Computed values

Within sX-LDA, a (010)-oriented monoclinic Si3Ge2Sn surface (Cm, no. 8) (H-terminated 4.0 Å slab) is found to have a calculated minimum vertical band gap of 2.261 eV. Within GW (G0W0 from r2SCAN), the (010) surface of Ga2AlPAs2 (Imm2) (11.9 Å film) is found to have a calculated minimum vertical band gap of 2.432 eV.